Computed values

1. NbNi4 in Imma, orthorhombic: PET-OMat-S (machine-learned potential) enthalpy of formation -0.2 eV per atom
2. Sb2STe2 in P2/m: TPSS (remark: doubtful: it includes the strain energy of another functional's geometry) enthalpy of formation -0.1 eV per atom
3. ordered Sr0.25Ca0.75Ag in P4/mmm, tetragonal: GGA-PBEsol enthalpy of formation -0.3 eV per atom
4. Ti2Nb2CN3 in P4/mmm: MACE-MPA-0 (machine-learned potential) enthalpy of formation -1.2 eV per atom
5. Hf2S6V in R-3, rhombohedral, isolated sheet, 1 layer thick: r2SCAN+rVV10 (remark: doubtful: it includes the strain energy of another functional's geometry) enthalpy of formation -1.5 eV per atom
6. Bi4SiGeO10 in Cm: GGA-PBEsol enthalpy of formation -1.7 eV per atom
7. Br6CaPb2 in C2/m, monoclinic: HSE06 hybrid DFT (remark: doubtful: it includes the strain energy of another functional's geometry) enthalpy of formation -1.5 eV per atom
8. Y3Mn2Ge7 in Cmmm: GGA-PBEsol enthalpy of formation -0.6 eV per atom